Q: What does PBEsol give for ScAlO3 (scandium aluminate) (No. 155)?
A: The direction-averaged n(0) is 2.036 and the extraordinary minus ordinary refractive index is -0.065.